| Crystal | Space group | Case | Functional | Remark | Result |
|---|---|---|---|---|---|
| MnSiN2 | Pna21 | ferromagnetic | hybrid DFT (HSE06) | - | net magnetization 1.25 Bohr magnetons per atom |
| IrCuAl2 | P4/mmm | -3% biaxial strain in the (100) plane, other dimensions held | PET-OMat-S (machine-learned potential) | without LO-TO splitting | highest optical phonon frequency at Γ 412 cm^-1 |
| CdI2-type MgI2 | - | ε_biax = +1.6% in the (0001) plane | r2SCAN+rVV10 | - | strain-induced change in total energy 3.172 meV per atom; mean in-plane stress (negative in compression) 0.925 GPa |
| Ga3AlN4 | Pm | -2% biaxial strain in the (001) plane | DFT (PBE) | - | d_max from Al to its first coordination shell 1.900 angstrom; relative change in the (001) interplanar spacing 1.242 % |
| Ba3HfSn2O9 (barium hafnium tin oxide) | P4/mmm | - | DFT (PBEsol) | - | ΔHf -2.67 eV atom⁻¹ |
| Al2NP | P3m1 | ε_biax = +2% in the (0001) plane | DFT (r2SCAN) | doubtful: the gap is so narrow that the bands may be crossed or inverted | calculated energy band gap 0.12 eV |
| CuCl2 | - | sheet, -3% uniaxial strain in its plane, at right angles to a shortest lattice vector | DFT (PBE) | doubtful | cell parameter a 3.288 angstrom |
| In4SeS3 | P1 | +1.5% biaxial strain in the (001) plane, other dimensions held | r2SCAN+D4 | - | average electron effective mass 0.30 m_0 |